First-principles data

According to ωB97M-V//ωB97X-D3(BJ), the gas-phase dissociation Bi(vinyl)3 → Bi(vinyl)2 + C2H3 (remark: not checked against measurements) has a bond dissociation energy at 0 K of 2.40 eV.
According to ωB97M-V//ωB97X-D3(BJ), the gas-phase bond fission of SiHFClBr yielding SiHFCl + Br (remark: not checked against measurements) has a bond dissociation energy at 0 K of 4.09 eV.
According to ωB97M-V//ωB97X-D3(BJ), the gas-phase bond fission of WHF₃ yielding WF₃ + H (remark: not checked against measurements; a ground state's spin is unsure) has a bond dissociation energy at 0 K of 2.90 eV.
At the PBE0-D3(BJ)//ωB97X-D3(BJ) level, the gas-phase dissociation SiCl2(NHtBu) → SiCl(NHtBu) + Cl (remark: not checked against measurements) shows a bond dissociation energy at 0 K of 2.85 eV.
At the B2GP-PLYP-D3(BJ)//ωB97X-D3(BJ) level, the reaction W(CO)₅(PH₃)(g) → W(CO)₄(PH₃)(g) + CO(g) (remark: not checked against measurements) shows a bond dissociation energy at 0 K of 2.07 eV.
At the CCSD(T)//ωB97X-D3(BJ) level, the gas-phase bond fission of SnCl₂I₂ yielding SnCl₂I + I (remark: not checked against measurements) shows a bond dissociation energy at 0 K of 2.36 eV.
At the B2GP-PLYP-D3(BJ)//ωB97X-D3(BJ) level, the gas-phase bond fission of Nb(O)H₂ yielding NbH₂ + O (remark: not checked against measurements) shows a bond dissociation energy at 0 K of 7.99 eV.
At the r2SCAN-D4//ωB97X-D3(BJ) level, the gas-phase dissociation GaMe2Cl → GaMeCl + CH3 (remark: not checked against measurements) shows a bond dissociation energy at 0 K of 2.94 eV.
At the r2SCAN-D4//ωB97X-D3(BJ) level, the gas-phase bond fission of ZrOF₂ yielding ZrOF + F (remark: not checked against measurements) shows a bond dissociation energy at 0 K of 6.45 eV.
According to B2GP-PLYP-D3(BJ)//ωB97X-D3(BJ), the vapor-phase dissociation of [NbCl₅]2 to two NbCl₅ molecules (remark: not checked against measurements) has a bond dissociation energy at 0 K of 0.86 eV.
At the r2SCAN-D4//ωB97X-D3(BJ) level, the reaction Pd(PF₃)₂(g) → Pd(PF₃)(g) + PF₃(g) (remark: not checked against measurements) shows a bond dissociation energy at 0 K of 1.47 eV.
According to CCSD(T)//ωB97X-D3(BJ), the gas-phase dissociation Bi(OtBu) → Bi + OtBu (remark: not checked against measurements) has a bond dissociation energy at 0 K of 2.26 eV.
According to PBE0-D3(BJ)//ωB97X-D3(BJ), the gas-phase dissociation InBr2I → InBr2 + I (remark: not checked against measurements) has a bond dissociation energy at 0 K of 2.57 eV.
At the PBE0-D3(BJ)//ωB97X-D3(BJ) level, the gas-phase dissociation TeCl(OMe) → Te(OMe) + Cl (remark: not checked against measurements) shows a bond dissociation energy at 0 K of 2.76 eV.
According to ωB97M-V//ωB97X-D3(BJ), the gas-phase bond fission of GeF₃Br yielding GeF₃ + Br (remark: not checked against measurements) has a bond dissociation energy at 0 K of 3.29 eV.
At the CCSD(T)//ωB97X-D3(BJ) level, the gas-phase dissociation ICl2 → ICl + Cl (remark: not checked against measurements) shows a bond dissociation energy at 0 K of 0.78 eV.
At the r2SCAN-D4//ωB97X-D3(BJ) level, the gas-phase dissociation Si(vinyl)Cl → Si(vinyl) + Cl (remark: not checked against measurements) shows a bond dissociation energy at 0 K of 4.43 eV.
At the r2SCAN-D4//ωB97X-D3(BJ) level, the gas-phase bond fission of MoHCl₃ yielding MoCl₃ + H (remark: not checked against measurements) shows a bond dissociation energy at 0 K of 2.50 eV.
At the PBE0-D3(BJ)//ωB97X-D3(BJ) level, the gas-phase dissociation MoClBr3 → MoBr3 + Cl (remark: not checked against measurements) shows a bond dissociation energy at 0 K of 3.47 eV.
At the PBE0-D3(BJ)//ωB97X-D3(BJ) level, the gas-phase dissociation Si(OH)(OMe)2 → Si(OMe)2 + OH (remark: not checked against measurements) shows a bond dissociation energy at 0 K of 3.40 eV.
According to CCSD(T)//ωB97X-D3(BJ), the reaction Mg(SiH₃)Cl(g) → MgCl(g) + SiH₃(g) (remark: not checked against measurements) has a bond dissociation energy at 0 K of 2.55 eV.
At the r2SCAN-D4//ωB97X-D3(BJ) level, the gas-phase dissociation ZrCpBr3 → ZrCpBr2 + Br (remark: not checked against measurements) shows a bond dissociation energy at 0 K of 4.08 eV.
At the ωB97M-V//ωB97X-D3(BJ) level, the gas-phase dissociation SiI(NMe2) → SiI + NMe2 (remark: not checked against measurements) shows a bond dissociation energy at 0 K of 3.96 eV.
At the CCSD(T)//ωB97X-D3(BJ) level, the In–Br bond in gas-phase InBr (remark: not checked against measurements) shows a bond dissociation energy at 0 K of 3.82 eV.
According to PBE0-D3(BJ)//ωB97X-D3(BJ), the gas-phase bond fission of TaHF yielding TaH + F (remark: not checked against measurements; includes a large, rough spin-orbit shift; a ground state's spin is unsure) has a bond dissociation energy at 0 K of 6.48 eV.
According to PBE0-D3(BJ)//ωB97X-D3(BJ), the gas-phase bond fission of WOBr₄ yielding WOBr₃ + Br (remark: not checked against measurements) has a bond dissociation energy at 0 K of 2.18 eV.
According to PBE0-D3(BJ)//ωB97X-D3(BJ), the gas-phase dissociation Si(vinyl)3 → Si(vinyl)2 + C2H3 (remark: not checked against measurements) has a bond dissociation energy at 0 K of 3.13 eV.
At the r2SCAN-D4//ωB97X-D3(BJ) level, the reaction CF₃OH(g) → CF₃(g) + OH(g) (parent molecule: trifluoromethanol) (remark: not checked against measurements) shows a bond dissociation energy at 0 K of 4.61 eV.
At the ωB97M-V//ωB97X-D3(BJ) level, the gas-phase bond fission of GaFCl yielding GaF + Cl (remark: not checked against measurements) shows a bond dissociation energy at 0 K of 1.79 eV.
At the r2SCAN-D4//ωB97X-D3(BJ) level, the gas-phase dissociation Zr(OiPr)3 → Zr(OiPr)2 + OiPr (remark: not checked against measurements; a ground state's spin is unsure) shows a bond dissociation energy at 0 K of 5.13 eV.
According to r2SCAN-D4//ωB97X-D3(BJ), the gas-phase dissociation Cu(acac)(NH3) → Cu(acac) + NH3 (acac: acetylacetonato) (remark: not checked against measurements) has a bond dissociation energy at 0 K of 1.32 eV.
At the r2SCAN-D4//ωB97X-D3(BJ) level, the gas-phase bond fission of HfOCl yielding HfCl + O (remark: not checked against measurements) shows a bond dissociation energy at 0 K of 7.89 eV.